| Formula | Symmetry | Theory | Result |
|---|---|---|---|
| VNiCs$_{2}$S$_{4}$ | #15 | r2SCAN+rVV10 shifted to the HSE06 gap | refractive index at 589 nm (at 23° from a) 2.31; refractive index at 589 nm (at 50° from c) 2.42; refractive index at 589 nm (at 4° from b) 2.79 |
| SiI$_{2}$Br | #12 | r2SCAN+rVV10 shifted to the HSE06 gap | refractive index at 589 nm (at 4° from c) 1.93; refractive index at 589 nm (nearly perpendicular to the bc plane) 2.10; refractive index at 589 nm (along b) 2.18 |
| Mg$_{3}$LaP$_{3}$ | #148 | r2SCAN shifted to the HSE06 gap | refractive index at 589 nm (across c) 3.22; refractive index at 589 nm (along c) 3.52 |
| monoclinic Ce(SeO3)2 | P2_1/c | r2SCAN shifted to the HSE06 gap | refractive index at 589 nm (nearly perpendicular to the ab plane) 2.24; refractive index at 589 nm (at 4° from a) 2.31; refractive index at 589 nm (along b) 2.35 |